LaLu5Bi2O6 (Cm) was studied in PBEsol (remark: doubtful: the cell and its end members may not have kept one structure), where its enthalpy of mixing ΔH_mix from the C2/m end members La3BiO3 and Lu3BiO3 equals 21.42 meV/atom.
Within r2SCAN+D3(BJ)-ATM, La3Lu3Bi2O6 (Cm) is found to have an enthalpy of mixing ΔH_mix from the C2/m end members La3BiO3 and Lu3BiO3 of 38.14 meV/atom.